compound	space group	case	method	remark	substitution energy [eV]
ordered Sn₀.₅Ge₀.₅O₂	#13	oxygen-site nitrogen (next to 1 Ge and 2 Sn), 1/16 substitution	SCAN	doubtful: it includes the strain energy of another functional's geometry	4.38
AlTaO₄	#65	tantalum-site titanium, 1/4 substitution	DFT-PBEsol	-	1.33
ordered Si₀.₅Ge₀.₅O₂	#65	germanium-site antimony, 1/4 substitution	revTPSS	doubtful: it includes the strain energy of another functional's geometry	3.33
ordered Mg₀.₂₅Cd₀.₅Zn₀.₂₅O	#156	magnesium-site antimony, 1/4 substitution	DFT-PBEsol	-	3.54
cubic antiperovskite Na₃OCl	-	chlorine-site sulfur, 1/8 substitution	DFT-PBE	doubtful: it includes the strain energy of another functional's geometry	2.48
mitrofanovite Pt₃Te₄	-	tellurium-site bromine (site 2 of 2), 1/16 substitution	PBE+D3(BJ)	-	0.39
Sr2Ca2SiGe	Pmn21	La substituting for Ca (next to 1 Ge and 3 Si), 1 in 8	SevenNet-0 (machine-learned potential)	-	-0.13
ordered ZrS₁.₅Se₀.₅	#156	sulfur-site chlorine (site 1 of 3), 1/12 substitution	PET-OMat-S+D3(BJ) (machine-learned potential)	-	-0.57
Si₂CGe	#160	carbon-site arsenic (site 2 of 2), 1/8 substitution	DFT-PBEsol	-	-0.37
K₂H₄PN	#6	potassium-site rubidium (14-fold site), 1/8 substitution	DFT-PBE	-	0.03
AlIn3N4	P-43m	Ge substituting for Al, 1 in 4	DFT-PBEsol	doubtful	2.34
SiS₂	-	sulfur-site selenium in a sheet, 1/24 substitution	DFT-PBEsol	-	0.44